Calculated properties

O-vacancy defect near the interface of an amorphous La2O3 film on amorphous SiO2, at a depth of 0.3 Å in amorphous SiO2 from interface 1 | TASK (remark: one site in one model; a metastable level in HSE06; the same calculation in HSE06 missed its lab check) | transition level above valence band of amorphous La2O3 (+2/+1): 2.41 eV | transition level above valence band of amorphous La2O3 (+1/0): 1.84 eV